First-principles data

Compound  Symmetry  Theory  Result
Ba2AgIn3Ga4  P-4m2  r2SCAN  5d-projected local density of states at the Fermi level per eV per barium atom 0.36; 4d-projected local density of states at the Fermi level per eV per silver atom 0.067; 5s-projected local density of states at the Fermi level per eV per indium atom 0.018; 5p-projected local density of states at the Fermi level per eV per indium atom 0.21; 4s-projected local density of states at the Fermi level per eV per gallium atom 0.054; 4p-projected local density of states at the Fermi level per eV per gallium atom 0.36
AgLaSrS₃  Pnma, No. 62  r2SCAN+rVV10  lanthanum electric field gradient (V_zz) 3.63 ×10²¹ V/m²; quadrupole asymmetry parameter for lanthanum 0.99; magnitude of C_Q(La) 18.1 MHz; highest La NQR frequency 3.47 MHz
IrRu₄Sc₅  P4/mmm, No. 123  r2SCAN  E_form -0.69 eV per atom
AlBeH₅  C2/c, No. 15  r2SCAN  energy above hull (E_hull) 14 meV/atom; cohesive energy per atom 2.79 eV per atom; theoretical density 1.14 g/cm^3
Ga₂ZnMg₈  C2/m, No. 12  r2SCAN  Drude plasma energy ħΩ_p 5.44 eV; √⟨v_F²⟩ 8.32 ×10⁵ m/s; electrical resistivity times electron MFP 14.6 ×10⁻¹⁶ Ω m²; minimum plasma energy ħω_p 5.08 eV; max. plasma freq. 5.79 eV; ρλ along the most favorable axis 13.4 ×10⁻¹⁶ Ω m²
perovskite calcium ruthenium trioxide  -  r2SCAN  normalized volume derivative of the magnetic moment, (V/M)(dM/dV) 0.04; bulk modulus (K) 193 GPa
IrRh₂Nb₃  P4/mmm, No. 123  r2SCAN  σ_abs/V for a small spherical nanoparticle in water at λ = 400–700 nm 9.1 μm²/μm³; σ_abs/V for a small spherical nanoparticle in water at λ = 700–1350 nm 5.3 μm²/μm³
ordered Hf₂CTe₀.₅Se₀.₅  P6̄m2, No. 187  r2SCAN  5d orbital population per Hf atom (occupied states) 3.0; occupied Hf 5d band center relative to the Fermi level -3.88 eV; 2p orbital population per C atom (occupied states) 3.4; occupied C 2p band center relative to the Fermi level -4.00 eV; 5s orbital population per Te atom (occupied states) 1.6; occupied Te 5s band center relative to the Fermi level -12.90 eV